Simulation summary

With HSE06 + spin-orbit coupling, we obtain for conduction electrons in Bi7O5F11 in No. 5 a highest power factor over relaxation time (300 K) of 5.4 ×10¹⁰ W/(m K² s), a highest power factor over relaxation time (600 K) of 9.8 ×10¹⁰ W/(m K² s) and a highest power factor over relaxation time (900 K) of 12 ×10¹⁰ W/(m K² s).